Computed values

Task: estimate the r²SCAN result for orthorhombic Lu2O6W (space group No. 19).
Answer: highest longitudinal-optic (LO) polar mode frequency 853 cm-1

Task: estimate the HSE06 + SOC result for valence-band holes in triclinic C4K3N4O2Re (space group No. 2) (remark: The holes are so heavy that they may hop rather than move in bands, which the calculation assumes).
Answer: 600 K Seebeck coefficient when doped to 1e+18 carriers per cubic centimeter 774 uV/K, 600 K Seebeck coefficient when doped to 1e+19 carriers per cubic centimeter 576 uV/K, 600 K Seebeck coefficient when doped to 1e+20 carriers per cubic centimeter 376 uV/K and 600 K Seebeck coefficient when doped to 1e+21 carriers per cubic centimeter 168 uV/K

Q: What does HSE06 + SOC give for conduction-band electrons in triclinic Ge2MgO5 (space group No. 2)?
A: The 300 K Seebeck coefficient when doped to 1e+18 carriers per cubic centimeter is -354 uV/K, the 300 K Seebeck coefficient when doped to 1e+19 carriers per cubic centimeter is -169 uV/K and the 300 K Seebeck coefficient when doped to 1e+20 carriers per cubic centimeter is -48 uV/K.

Q: What does r²SCAN give for ZnPtIrO6 (space group P-31c) (at 300 K)?
A: The percentage ratio of third-order to harmonic forces under classical thermal sampling is 14, the percent of heat-carrying phonon scattering due to four-phonon processes is 9 and the coherence contribution to lattice thermal conductivity in percent is 5.

Task: estimate the r2SCAN+U result for monoclinic Mo3O8ScZn (space group No. 9).
Answer: rms displacement of Zn along the a axis at 298 K 0.078 Å, square root of the b-axis mean-square displacement of Zn at 298 K 0.077 Å, rms displacement of Zn along c at 298 K 0.079 Å, rms displacement of Sc along the a axis at 298 K 0.075 Å, square root of the b-axis mean-square displacement of Sc at 298 K 0.075 Å and rms displacement of Sc along c at 298 K 0.067 Å

Q: What does r2SCAN+rVV10 give for NaLiTe (space group Pnma)?
A: The rms atomic displacement of sodium per Cartesian direction at 0 K is 0.076 Å, the rms atomic displacement of lithium per Cartesian direction at 0 K is 0.095 Å and the rms atomic displacement of tellurium per Cartesian direction at 0 K is 0.043 Å.

Q: What does r2SCAN + SOC give for conduction-band electrons in orthorhombic selenium dioxide (SeO2) (space group No. 19)?
A: The 600 K Seebeck coefficient when doped to 1e+18 carriers per cubic centimeter is -760 uV/K, the 600 K Seebeck coefficient when doped to 1e+19 carriers per cubic centimeter is -562 uV/K, the 600 K Seebeck coefficient when doped to 1e+20 carriers per cubic centimeter is -365 uV/K and the 600 K Seebeck coefficient when doped to 1e+21 carriers per cubic centimeter is -177 uV/K.

Task: estimate the r²SCAN result for orthorhombic La4O4SSe2 (space group No. 38).
Answer: E_f -3.13 eV/atom